Computed values

## individual C adatom on a bare (100)-oriented cubic TaN substrate with structural distortion
RPBE results
remark: not checked against measurements; the adatom is metastable, as it's lower once it enters or rearranges the surface; a soft, vacancy-free slab, unlike the real crystal
adsorption energy relative to the free atom (negative = bound): -6.931 eV